Calculated properties

When the N-for-O substitution in amorphous In-Ga oxide with 1 In to every 5 Ga (at an O site originally bonded to Ga at 1.82 Å, Ga at 1.85 Å, In at 2.13 Å, Fermi level at the conduction band minimum, against ½N2 and ½O2) is calculated with HISS (remark: a learned potential made the glass; not checked against measurements, and a related check on crystals missed; a single hole may be bound too weakly; one site in one model), the formation energy (charge 0) is 4.72 eV.
We ran r²SCAN+rVV10 on Hf-doped wurtzite AlN with Hf on 6.25% of cation sites and charge-compensating vacancies on 2.08% of cation sites ((0001) film at -1% biaxial strain, one quasi-random Al44Hf3N48 cell) (remark: not checked against measurements) and found that its static permittivity perpendicular to c (at fixed strain) is 8.13 and its static permittivity along c (at fixed strain) is 9.80.
We ran LAK on r²SCAN geometries on an O atom (neighbours Ga at 1.85 Å (which has 4 O), Ga at 1.96 Å (4 O), In at 2.17 Å (6 O); 2.79 Å from the defect) at an O vacancy (charge +1; the missing O was bonded to 1 Ga and 2 Zn; nearest metals Ga at 1.5 Å, Zn at 2.0 Å, Zn at 2.0 Å, Ga at 2.9 Å and Ga at 3.0 Å) in amorphous InGaZnO4 (cooled at 3 K/ps) (remark: a learned potential made the glass; this form is never the stable one in HSE06) and found that its net s spin on the atom (in its PAW sphere) is 0.004 electrons and its net p spin on the atom (in its PAW sphere) is 0.052 electrons.
When a ferroelectric Pca2_1 Hf0.5Zr0.5O2(001) film sandwiched between Ir(110) electrodes under short-circuit conditions (8 cation planes thick, ordered alloy, fcc Ir strained to fit the film, abrupt single-domain model, polarization counted from cubic fluorite, polarized from bottom to top, with one O vacancy in the outermost layer at the bottom interface, one per 79 Å², neutral cell, planes counted from the interface that the polarization points away from) is calculated with r²SCAN+rVV10 (remark: not checked against measurements), the mean cation Bader charge in cation plane 7 is 2.67 e and the mean cation Bader charge in cation plane 8 is 2.44 e.
When an O vacancy with added 2 F (charge 0; 6.6 Å into the amorphous In3GaZn2O8 from the interface; nearest its centre are In at 1.2 Å, F at 1.4 Å and O at 2.1 Å) in a stack of a-Al2O3-coated a-In3GaZn2O8 is calculated with PBEsol on HSE06 geometries (remark: atoms' shifts narrowly missed their lab check; one small model of the interface; includes a wider rearrangement of the stack), the initial-state In 3d binding-energy shift caused by the defect (one atom 1.2 Å from the defect's centre) is -0.02 eV, the initial-state O 1s binding-energy shift caused by the defect (one atom 2.1 Å from the defect's centre) is 0.25 eV, the initial-state O 1s binding-energy shift caused by the defect (one atom 2.4 Å from the defect's centre, the lower in value of 2 sorts there) is -0.46 eV, the initial-state O 1s binding-energy shift caused by the defect (one atom 2.4 Å from the defect's centre, the higher in value of 2 sorts there) is 0.11 eV, the initial-state In 3d binding-energy shift caused by the defect (one atom 2.6 Å from the defect's centre) is 0.17 eV and the initial-state O 1s binding-energy shift caused by the defect (one atom 2.8 Å from the defect's centre) is 0.15 eV.
We ran RPBE//rev-vdW-DF2 on the reaction Ru(chd)(CO)3* + O* → Ru(cyclo[CH2CHCHCHCHCH])(CO)3* + OH* on Ru(0001) precovered with 7.5 O per nm² (1.59 nm² cell, chd: 1,3-cyclohexadiene) (remark: the clean surface's cell may differ in width) and found that its energy of the transition state less that on the clean surface, both relative to the gas is 1.68 eV.
We ran HSE06 (partly with r²SCAN force constants) + T-matrix and Boltzmann transport on a C-for-B substitution (C(B)) in BN (boron nitride) in F-43m (charge +1, no free-carrier scattering) (remark: the same calculation in r2SCAN missed its lab check on dopants that give free carriers; the defect's scattering is probably a little low) and found that its lattice thermal conductivity at 300 K (1e17 defects/cm³) is 905 W/(m K), its lattice thermal conductivity at 300 K (1e18 defects/cm³) is 904 W/(m K), its lattice thermal conductivity at 300 K (1e19 defects/cm³) is 899 W/(m K), its lattice thermal conductivity at 300 K (1e20 defects/cm³) is 851 W/(m K) and its lattice thermal conductivity at 300 K (1e21 defects/cm³) is 627 W/(m K).
We ran r²SCAN+SOC on Ru5Nb3B2 in P4/mbm (r2SCAN structure) and found that its product ρλ of resistivity and mean free path (constant mean free path, along a) is 89.4 ×10⁻¹⁶ Ω m², its product ρλ of resistivity and mean free path (constant mean free path, along c) is 13.9 ×10⁻¹⁶ Ω m² and its product ρλ of resistivity and mean free path (constant mean free path, from the conductivity's mean over directions) is 31.9 ×10⁻¹⁶ Ω m².